First-principles data

We ran GGA-PBEsol on tetragonal Cu1 Ni2 Ti5 (I4/mmm) (remark: doubtful: the cell and its end members may not have kept one structure) and found that its alloy formation enthalpy from the Im-3m parent compounds Ti5Ni3 and Ti5Cu3 is 6.395 meV per atom.